{"compound": "reactant complex (RC) for the ligand-exchange reaction SnCl4 + AlI3 → SnCl3I + AlClI2 in the gas phase", "system": "singlet state", "method": "ωB97X-D3(BJ)", "entropy at 298 K and 1 bar relative to the separated reactants [J/(mol K)]": -151.5, "total Hirshfeld charge on the first reactant's atoms [e]": -0.01}
{"compound": "β-Si3N4(0001) with 6.0 NH2/nm² and 6.0 NH/nm²", "system": "band of the Si-N stretch of NH2 bonded to Mo and Si (mixed with the motion of the slab's own bonds; one mode per cell) at the reacting site after the step Mo(CO)6 → Mo(CO)5* + CO, supercell cross-section 1.5 nm²", "method": "DFT-PBEsol", "remark": "the product may have lower forms", "mean length of the stretching bonds [Å]": 1.778}
{"compound": "Al2O3 film on a cation-terminated (001) In0.5Ga0.5As substrate", "system": "mean line of the regular O atoms inside the amorphous Al2O3 in a stack", "method": "PBEsol on HSE06 geometries", "remark": "one small model of the interface; the alloy is an ordered stand-in", "standard deviation over atoms of the initial-state O 1s shift [eV]": 0.35}
{"compound": "the gas-phase dissociative ionization e⁻ + Ni(CO)3(OH2) → Ni(CO)2(OH2) + CO⁺ + 2 e⁻", "method": "B2GP-PLYP-D3(BJ)//ωB97X-D3(BJ)", "remark": "not checked against measurements", "thermochemical threshold energy at 0 K [eV]": 15.39}